First-principles data

BaSrMn4O6 (C2/m) / PET-OMat-S (machine-learned potential) (remark: doubtful: it relaxed to a cell whose proportions differ from the given one's by over 8%; without LO-TO splitting) / highest-frequency Γ mode without LO–TO splitting: 478 cm⁻¹